DFT results

formula	space group	system	functional	remark	result
tantalum hemicarbide	P3̄m1, No. 164	Cd impurity, element-rich limits at μi = μi(pure element) or where a vacancy formation energy reaches zero, other compounds neglected	r2SCAN	this method missed its lab check	activation energy for Ta-vacancy-mediated diffusion at equilibrium under Ta-rich conditions, referenced to the most stable site 8.37 eV; Q (V_Ta mechanism, equilibrium, C-rich, from the most stable site) 7.27 eV
near-interfacial O_i defect in an a-HfO₂/a-InGaZnO₄ stack	-	3.8 Å deep into amorphous HfO₂ (interface 1), Q = +2 bonded to 3 Hf, Q = -2 bonded to 1 Ga + 2 Hf + 1 In	HSE06	one site in one model; a metastable level; the defect moves or rebonds away from this site; not converged with the cell's size; this method missed its lab check	ε(+2/+1) − E_VBM, a-InGaZnO₄ 2.07 eV; conduction band minimum of amorphous InGaZnO₄ minus the (+2/+1) charge transition level 0.56 eV; ε(+2/+1) − E_VBM, a-HfO₂ 1.75 eV; conduction band minimum of amorphous HfO₂ minus the (+2/+1) charge transition level 3.80 eV
HfZrO4	Pc	Al on Hf's site next to W on Hf's site, polar orthorhombic phase, Hf and Zr in alternate (001) planes, charge -2, spin 3/2, about C1 symmetry, nucleus: W with 6 O at 2.07 to 2.17 Å, part of the defect and with the most spin	HSE06	transition-metal guests' couplings missed their lab check; the orbital term is left out, and may be large; the isotropic part lacks core polarization; in a test radical the isotropic part was over 25% off the all-electron value	¹⁸³W anisotropic HFCC (A∥ − A_iso)/2 2.78 MHz
ordered Ga₀.₅Al₀.₅Sb	P4̄m2, No. 115	Be_Al, atomically ordered alloy, growth limit most favourable to defect formation, beryllium and aluminum chemical potentials of 0 and -0.48 eV, respectively, measured from the elements	r2SCAN+rVV10 with HSE06 band edges	not checked against measurements	energy of formation for net charge -1 with the electron chemical potential at the VBM 0.67 eV; defect formation enthalpy with the Fermi energy at midgap 0.12 eV
hexagonal lanthanum oxide	-	Si_La–V_O, charge +1, on the O site with 4 La at 2.37 to 2.45 Å, atom: O with 1 Si at 1.74 Å and 3 La at 2.39 to 2.41 Å, 1.7 Å from the defect	r2SCAN	-	ground-state partial charge on oxygen from Bader analysis -1.53 e; Δq_Bader(O) relative to the pristine bulk -0.17 e
low quartz (silica)	-	N_O–Naᵢ, charge +1, spin 1/2, about C1 symmetry, nucleus: N with 2 Si at 1.72 to 1.73 Å and 1 Na at 2.43 Å, part of the defect and with the most spin	HSE06	-	p-projected spin magnetization within the atom's PAW sphere 0.547 electrons
TiN(111) (1 ML NH on the next-layer N sites)	-	band of the bend of NH bonded to three Ti (9 modes per cell) at the reacting site after the step N-H* + MoO2Cl2 → N-MoO2Cl* + HCl, computational cell 0.9 nm² in area	r2SCAN+rVV10	such values missed their lab check in r2SCAN+rVV10; an idealized termination; the product may have lower forms	ω_harm (lowest mode of the band) 639 cm^-1; position of the band's highest-lying mode in the harmonic approximation 725 cm^-1
hafnon (hafnium silicate)	-	Fe_Hf, energetically preferred configuration in each charge state	HSE06	the spin is unsure; the supercell may bias an open shell's anisotropy; not checked against measurements	slope of the defect formation energy versus biaxial strain in the (001) plane (tensile positive) for charge state 0 91 meV/%; minimum ∂E_form/∂ε over orientations, uniaxial tension along [100] with lateral relaxation, charge state 0 33 meV/%; maximum ∂E_form/∂ε over orientations, uniaxial tension along [100] with lateral relaxation, charge state 0 54 meV/%